Calculated properties

With DFT (PBEsol), we obtain for the (11-20) face of F1 La1 S1 (#187) (d_slab = 4.1 Å) an ionization potential of 6.73 eV.